DFT results

When NiRuScY (F-43m) is calculated with DFT-r2SCAN, the interband ε2 (3 eV) is 13 and the interband ε2 (5 eV) is 9.3.
When AlCu3Pt4 (I4/mmm) is calculated with DFT-r2SCAN, the interband ε2 (0.5 eV) is 90, the interband ε2 (0.75 eV) is 41, the interband ε2 (1 eV) is 33, the interband ε2 (1.25 eV) is 24, the interband ε2 (1.5 eV) is 18 and the interband ε2 (2 eV) is 18.
When AgNbS3 (Cmcm) is calculated with DFT-r2SCAN, the interband ε2 (0.5 eV) is 2.3, the interband ε2 (0.75 eV) is 3.5, the interband ε2 (1 eV) is 3.2, the interband ε2 (1.25 eV) is 3.2, the interband ε2 (1.5 eV) is 3.9 and the interband ε2 (2 eV) is 7.2.
When Hf2MoV3 (R-3m) is calculated with DFT-r2SCAN, the interband ε2 (3 eV) is 20 and the interband ε2 (5 eV) is 8.8.
When As3Ca2Cu4P (P-4m2) is calculated with DFT-r2SCAN, the interband ε2 (3 eV) is 13 and the interband ε2 (5 eV) is 8.0.
When OPb2Ti6 (P-3m1) is calculated with DFT-r2SCAN, the interband ε2 (3 eV) is 12 and the interband ε2 (5 eV) is 11.
We ran r2SCAN+rVV10 on BrReTh (P-3m1) and found that its interband ε2 (0.5 eV) is 4.8, its interband ε2 (0.75 eV) is 15, its interband ε2 (1 eV) is 15, its interband ε2 (1.25 eV) is 7.0, its interband ε2 (1.5 eV) is 6.2 and its interband ε2 (2 eV) is 9.6.
We ran DFT-r2SCAN on Ge3N2Sr7 (Cmmm) and found that its interband ε2 (0.5 eV) is 7.8, its interband ε2 (0.75 eV) is 4.9, its interband ε2 (1 eV) is 5.4, its interband ε2 (1.25 eV) is 5.6, its interband ε2 (1.5 eV) is 7.8 and its interband ε2 (2 eV) is 10.
We ran DFT-r2SCAN on HfInTiZn (P4mm) and found that its interband ε2 (0.5 eV) is 52, its interband ε2 (0.75 eV) is 43, its interband ε2 (1 eV) is 34, its interband ε2 (1.25 eV) is 27, its interband ε2 (1.5 eV) is 22 and its interband ε2 (2 eV) is 18.
When Mg3Pd4Si (I4/mmm) is calculated with DFT-r2SCAN, the interband ε2 (3 eV) is 8.4 and the interband ε2 (5 eV) is 5.0.
We ran DFT-r2SCAN on CoIr (P-6m2) and found that its interband ε2 (3 eV) is 17 and its interband ε2 (5 eV) is 7.3.
When CuIrRh6 (P4/mmm) is calculated with DFT-r2SCAN, the interband ε2 (0.5 eV) is 213, the interband ε2 (0.75 eV) is 146, the interband ε2 (1 eV) is 126, the interband ε2 (1.25 eV) is 77, the interband ε2 (1.5 eV) is 50 and the interband ε2 (2 eV) is 31.
We ran DFT-r2SCAN on La6N5F (C2/m) and found that its interband ε2 (0.5 eV) is 8.7, its interband ε2 (0.75 eV) is 2.6, its interband ε2 (1 eV) is 1.3, its interband ε2 (1.25 eV) is 0.84, its interband ε2 (1.5 eV) is 0.54 and its interband ε2 (2 eV) is 0.61.
When Ba2ScSn4Zn3 (P-4m2) is calculated with DFT-r2SCAN, the interband ε2 (0.5 eV) is 41, the interband ε2 (0.75 eV) is 18, the interband ε2 (1 eV) is 13, the interband ε2 (1.25 eV) is 17, the interband ε2 (1.5 eV) is 20 and the interband ε2 (2 eV) is 20.
When AuGa2Pt2 (P4/mbm) is calculated with DFT-r2SCAN, the interband ε2 (0.5 eV) is 34, the interband ε2 (0.75 eV) is 22, the interband ε2 (1 eV) is 23, the interband ε2 (1.25 eV) is 27, the interband ε2 (1.5 eV) is 24 and the interband ε2 (2 eV) is 21.
We ran DFT-r2SCAN on La3Pd12Ga (P4/mmm) and found that its interband ε2 (3 eV) is 19 and its interband ε2 (5 eV) is 10.
When Mg5Zn3 (C2/m) is calculated with DFT-r2SCAN, the interband ε2 (3 eV) is 3.8 and the interband ε2 (5 eV) is 0.98.
When IrMn3 (Pmmn) is calculated with DFT-r2SCAN, the interband ε2 (0.5 eV) is 59, the interband ε2 (0.75 eV) is 39, the interband ε2 (1 eV) is 41, the interband ε2 (1.25 eV) is 32, the interband ε2 (1.5 eV) is 28 and the interband ε2 (2 eV) is 22.
We ran DFT-r2SCAN on CoPPt (F-43m) and found that its interband ε2 (3 eV) is 13 and its interband ε2 (5 eV) is 7.5.
When Bi2PtTe (R-3m) is calculated with r2SCAN+rVV10, the interband ε2 (3 eV) is 8.5 and the interband ε2 (5 eV) is 3.0.
When YTiCo2 (P4/mmm) is calculated with DFT-r2SCAN, the interband ε2 (3 eV) is 19 and the interband ε2 (5 eV) is 8.5.
We ran DFT-r2SCAN on Sc3PdPt2In3 (P-62m) and found that its interband ε2 (0.5 eV) is 21, its interband ε2 (0.75 eV) is 22, its interband ε2 (1 eV) is 24, its interband ε2 (1.25 eV) is 29, its interband ε2 (1.5 eV) is 22 and its interband ε2 (2 eV) is 27.
When Ba2Ca6Rh (Fm-3m) is calculated with DFT-r2SCAN, the interband ε2 (0.5 eV) is 65, the interband ε2 (0.75 eV) is 32, the interband ε2 (1 eV) is 17, the interband ε2 (1.25 eV) is 13, the interband ε2 (1.5 eV) is 9.7 and the interband ε2 (2 eV) is 9.9.
When AuGaZr4 (P4/mcc) is calculated with DFT-r2SCAN, the interband ε2 (0.5 eV) is 99, the interband ε2 (0.75 eV) is 52, the interband ε2 (1 eV) is 36, the interband ε2 (1.25 eV) is 25, the interband ε2 (1.5 eV) is 21 and the interband ε2 (2 eV) is 20.